Simulation summary

When rhombohedral SrP2PtO6 [R-3m, rhombohedral] is calculated with MACE-MPA-0 (machine-learned potential), the lowest optical phonon at the zone centre (negative if imaginary) is -58.36 cm⁻¹.